DFT results

According to ωB97M-V//ωB97X-D3(BJ), the gas-phase dissociative electron attachment e⁻ + NSi2H6 → SiH3NSiH2 + H⁻ (parent molecule: disilylaminyl radical) (remark: not checked against measurements) has a thermodynamic threshold energy at 0 K of 0.95 eV.

According to HSE06 + Boltzmann transport with a constant relaxation time, hexagonal YZnGe (P63/mmc) (r2SCAN structure) (remark: the same calculation in r2SCAN missed its lab check on Hall coefficients for a constant mean free path; the mean Hall coefficient's sign depends on the scattering that is assumed) has an ordinary low-field Hall coefficient RH for B ∥ a at 295 K (negative for electrons) of 0.012 ×10⁻¹⁰ m³/C, an ordinary part of the weak-field Hall coefficient at 295 K for H//c (RH < 0 if electron-like) of 3.10 ×10⁻¹⁰ m³/C and an orientationally averaged weak-field ordinary Hall coefficient at 295 K of 1.04 ×10⁻¹⁰ m³/C.

At the RPBE level, the Σ3 (11-1)/(-1-15)[1-10] asymmetric tilt grain boundary in L12 Al3Sc (remark: not checked against measurements) shows a work of separation of the interface of 1.70 J m⁻².

At the ωB97M-V/SMD//B3LYP-D4 level, Si-O bond breaking (silylated oxide or low-k film cluster: SiF3-OSi(CH3)3, etching species: OH⁻, solvent: water) (3 further explicit waters, etchant at 1 mol/L, associative path) (remark: this method missed its lab check) shows an overall free-energy barrier ΔG‡ (25 °C, largest climb from the reactants or any earlier minimum) of 74.6 kJ/mol and a log10 of the pseudo-first-order Eyring rate constant per bond in s⁻¹ at 25 °C and 1 mol/L etchant of -0.3.

At the r2SCAN meta-GGA level, SrMgPt (Pnma) (r2SCAN structure, axes b < a < c) shows a Sharvin conductance per unit area through the (111) plane of 0.352 ×10¹⁵ S/m².

At the rev-vdW-DF2 level, CH2CHCCH2O/Ru(10-15) (remark: this method missed its lab check) shows a ΔE_form with CH4, H2O and H2 gases as the energy reference of 2.65 eV.

At the r2SCAN meta-GGA level, an O atom (bonded to 1 In, 2 Ga and 1 Zn; 3.08 Å from the defect) at an O vacancy holding one H (charge +1; as H on metal; the missing O was bonded to 1 In and 2 Zn; nearest metals Zn at 1.8 Å, In at 2.0 Å, Zn at 2.8 Å, Zn at 2.9 Å and Zn at 3.0 Å) in amorphous InGaZnO_x (In/Ga/Zn molar ratio 1/1/2) (remark: such values missed their lab check; a learned potential made the glass) shows a ¹⁷O C_Q of 3.43 MHz and an EFG tensor asymmetry of 0.68.

At the rev-vdW-DF2//r²SCAN+rVV10 level, the reaction SiH3(g) + H* → SiH4(g) (abstraction by a radical) at a surface Si atom at a step's edge on H-terminated 4H-SiC(000-1) with bilayer steps (2.62 nm² cell) (remark: not checked against measurements) shows a pre-reaction adsorption energy, negative when bound of -0.24 eV, a reaction energy ΔE, separated reactants → separated products of -0.14 eV, a pre-desorption reaction energy, from separated reactants to adsorbed products of -0.35 eV and an energy required to desorb the gaseous product of 0.21 eV.